DFT results

r2SCAN+rVV10 run on amorphous InGaZnO4 with 6.9 OH groups/nm², Cl atom (bonded to Ga; accepting an H bond from O; one of 2 alike) of intact adsorbed GaCl3, adsorbate coverage of 0.86 per nm² (remark: one small patch, and a learned potential made the glass; the surface is metastable, as it has a lower form; at best metastable, as a reacted form is lower) finished: bond length d(Cl-Ga) = 2.17 Å, length of the hydrogen bond accepted from oxygen, measured between H and the acceptor = 2.20 Å, height along the surface normal, measured from the adsorbate-free slab's topmost heavy atom = 1.3 Å